formula & space group & functional & calculated band gap, with any spin-orbit shift, less the depth of the self-trapped hole's level [eV] \\
\hline
Ga2GeO5 & Cmcm & derived from HSE06, and from the study of self-trapping (r2SCAN, with the carrier's self-interaction removed), with any spin-orbit correction & 2.34 \\
RbAgO & I4/mmm & derived from HSE06, and from the study of self-trapping (r2SCAN, with the carrier's self-interaction removed), with any spin-orbit correction & 2.32 \\
ZnBeSi$_2$N$_4$ & I$\bar{4}$, no. 82 & derived from HSE06, and from the study of self-trapping (r2SCAN, with the carrier's self-interaction removed), with any spin-orbit correction & 4.16 \\
Zn$_2$GaO$_2$N & Cmc2$_1$, no. 36 & derived from HSE06, and from the study of self-trapping (r2SCAN, with the carrier's self-interaction removed), with any spin-orbit correction & 2.15 \\
Rb2TeO3 & P-3 & derived from HSE06, and from the study of self-trapping (r2SCAN, with the carrier's self-interaction removed), with any spin-orbit correction & 3.36 \\
β-Si$_3$N$_4$ & P6$_3$/m, no. 176 & derived from HSE06, and from the study of self-trapping (r2SCAN, with the carrier's self-interaction removed), with any spin-orbit correction & 4.92 \\
Ruddlesden–Popper Ba$_3$Zr$_2$O$_7$ & - & derived from HSE06, and from the study of self-trapping (r2SCAN, with the carrier's self-interaction removed), with any spin-orbit correction & 3.09 \\
scheelite-type CaMoO4 & I41/a & derived from HSE06, and from the study of self-trapping (r2SCAN, with the carrier's self-interaction removed), with any spin-orbit correction & 3.74 \\
Mg2ZnO3 & P-3m1 & derived from HSE06, and from the study of self-trapping (r2SCAN, with the carrier's self-interaction removed), with any spin-orbit correction & 3.49 \\
Sr$_3$CaTi$_4$O$_{12}$ & C2, no. 5 & derived from HSE06, and from the study of self-trapping (r2SCAN, with the carrier's self-interaction removed), with any spin-orbit correction & 2.39 \\
Mg$_3$Se$_2$S & Cmc2$_1$, no. 36 & derived from HSE06, and from the study of self-trapping (r2SCAN, with the carrier's self-interaction removed), with any spin-orbit correction & 2.08 \\
grossite (CaAl$_4$O$_7$) & - & derived from HSE06, and from the study of self-trapping (r2SCAN, with the carrier's self-interaction removed), with any spin-orbit correction & 3.31 \\